First-principles data

1. zinc-blende GaAs (F-43m), interstitial Pt: r2SCAN with HSE06 band edges (remark: further charges may be stable) emission width at 300 K (electron capture at charge +1) 0.21 eV
2. C9H11Cu2N15 (P-1), (001) surface, ending in HN over N: r2SCAN+rVV10 moment within spheres of topmost atoms (Cu) 0.51 μB
3. tetragonal Ag<sub>2</sub>GaBO<sub>4</sub> (#82), Ga-site vacancy: r2SCAN with HSE06 band edges unpaired electrons (charge +1) 0.00, unpaired electrons (charge 0) 1, unpaired electrons (charge -1) 0.00, unpaired electrons (charge -2) 1
4. rhombohedral Cd<sub>5</sub>SeS<sub>4</sub>(11-20) slab (#160), outermost layer Cd<sub>5</sub>SeS<sub>4</sub>, subsurface Cd<sub>5</sub>SeS<sub>4</sub>: r2SCAN+rVV10 tensile surface stress averaged over directions 0.2 N/m
5. trigonal MnPtTeO<sub>6</sub>(0001) slab (#163), outermost layer a half-occupied layer of Mn, subsurface 3 O, from the bulk band edges: r2SCAN+U ionization energy 6.47 eV
6. tetragonal Ag<sub>2</sub>GaAlS<sub>4</sub> (#82), substitutional Cr impurity at the Ga site: r2SCAN with HSE06 band edges unpaired electrons (charge +1) 2, unpaired electrons (charge 0) 3, unpaired electrons (charge -1) 4
7. γ-yttrium disilicate, substitutional Cr impurity at the Y site, optimal growth conditions for forming the defect: r2SCAN with HSE06 band edges formation energy with Fermi level in mid gap 1.00 eV
8. C2H8NNaO6P2 (P-1), Cl on O's site, site 2i at 0.24 0.47 0.63: HSE transition level above valence band (+1/-1) 4.51 eV, transition level below conduction band (+1/-1) 2.72 eV
9. monoclinic Cu<sub>2</sub>MgSiTeSe<sub>3</sub> (#8), substitutional Al impurity at the Mg site: HSE transition level above valence band (+1/0) 1.55 eV, transition level below conduction band (+1/0) 0.22 eV
10. trigonal Ca<sub>2</sub>MgI<sub>6</sub> (#162): r2SCAN+rVV10 volume 38.4 Å³/atom
11. tetragonal copper(I) tetrabromoaluminate (#112), substitutional Be impurity at the Al site: r2SCAN+rVV10 with HSE06 band edges (remark: further charges may be stable) unpaired electrons (charge 0) 1, unpaired electrons (charge -1) 0.00
12. hexagonal La2O3 (P-3m1), F on O's site next to Ge on La's site: HSE (remark: the host may rearrange around F_O–Ge_La(-2)) net spin moment (charge -2) 0 μB
13. gurimite (barium orthovanadate), substitutional W impurity at the vanadium site: r2SCAN with HSE06 band edges transition level above valence band (+1/0) 4.32 eV, transition level below conduction band (+1/0) 1.06 eV
14. trigonal Ba<sub>9</sub>Sn<sub>3</sub>N<sub>2</sub>(0001) slab (#164), outermost layer Sn, subsurface 3 Ba: r²SCAN outer atoms move out from slab middle (Sn) -0.30 Å
15. CaZnSi<sub>2</sub>O<sub>6</sub> clinopyroxene(110) slab, outermost layer O, subsurface Zn, from the bulk band edges: r²SCAN ionization energy 7.68 eV
16. monoclinic ThTe<sub>2</sub>I<sub>2</sub>(11-2) slab (#12), outermost layer TeI, subsurface Th, from the bulk band edges: HSE electron affinity 4.28 eV